Computed values

| Formula | Case | Method | Remark | E$_{seg}$ at the most stable segregation site, relative to a substitutional site in bulk IrAl (negative if bound) [eV] |
|---|---|---|---|---|
| Mg_Al at the Σ3 (112)[1$\bar{1}$0] STGB in CsCl-type IrAl | one solute atom per 0.88 nm² | DFT (r2SCAN) | not checked against measurements | 0.08 |